Calculated properties

At the r2SCAN+rVV10 level, H2O adsorbed on a full inhibitor layer of diethyl sulfide (bound by Et2S → C2H5S* + C2H5*; 2.5 per nm²) on bare ruthenium(0001) (1.57 nm² supercell) (remark: this method missed its lab check on layers' densities and losses; the reference surface relaxed to a lower form) shows a ΔE_ads for the molecularly adsorbed state (negative = stable) of -0.55 eV.

At the r2SCAN+rVV10 level, H2O adsorbed on a full inhibitor layer of acetic acid (bound by AcOH + OH* → C2H3O2* + H2O; 4.1 per nm²) on OH-terminated a-MoO₃ (4.1 OH/nm²) as a model for molybdenum native oxide (1.46 nm² supercell) (remark: this method missed its lab check on layers' densities and losses; one patch of a glass that a learned potential made) shows a ΔE_ads for the molecularly adsorbed state (negative = stable) of -0.46 eV.

According to rev-vdW-DF2//r2SCAN+rVV10, HfCl4 adsorbed on a full inhibitor layer of diethyl disulfide (bound by Et2S2 → 2 C2H5S*; 2.7 per nm²) on bare copper(111) (1.48 nm² supercell) (remark: not checked against measurements) has a ΔE_ads for the molecularly adsorbed state (negative = stable) of -0.40 eV.

At the r2SCAN+rVV10 level, tetrakis(dimethylamido)hafnium adsorbed on hydroxylated rutile SnO2(110), with 4.7 terminal OH and 4.7 bridging OH per nm² (1.29 nm² cell) (remark: not checked against measurements; a lower, reacted state exists; an electron probably moves on adsorption; sensitive to the slab's thickness) shows a ΔE_ads for the molecularly adsorbed state (negative = stable) of -1.23 eV.